Calculated properties

K₂Sn(NH₂)₆ [R-3, #148], (0001) surface, top layer K, then 3 H / r²SCAN / filled surface-state position with respect to the VB maximum: 0.17 eV / mean in-plane tensile surface stress: -0.3 N/m
Mn2SiO4 [Pnma], (100) surface, ending in Mn over 2 O / r2SCAN+U / filled surface-state position with respect to the VB maximum: 0.26 eV / E_CBM − ESS (lowest unoccupied surface state): 0.18 eV / mean in-plane tensile surface stress: -1.3 N/m
spinel magnesium gallate [Fd-3m, #227], (110) surface, top layer a half layer of Ga, then O / r²SCAN / filled surface-state position with respect to the VB maximum: 0.35 eV / E_CBM − ESS (lowest unoccupied surface state): 0.50 eV / mean in-plane tensile surface stress: 0.2 N/m
cotunnite (lead chloride), (100) surface, top layer Cl, then Pb and Cl / r2SCAN+rVV10 / filled surface-state position with respect to the VB maximum: 0.16 eV / E_CBM − ESS (lowest unoccupied surface state): 0.40 eV / mean in-plane tensile surface stress: 0.8 N/m
alpha-zinc pyrovanadate [C2/c, #15], (111) surface, top layer O, then O, O and ZnV₂O / r²SCAN / filled surface-state position with respect to the VB maximum: 0.18 eV / mean in-plane tensile surface stress: 0.5 N/m